{"compound": "TbNiSb2", "space_group": "P4/nmm", "method": "DFT (r2SCAN)", "volume [Å³ per atom]": 22.2}
{"compound": "Cr2GaC MAX phase", "system": "without spin polarization", "method": "DFT (r2SCAN)", "volume [Å³ per atom]": 10.9}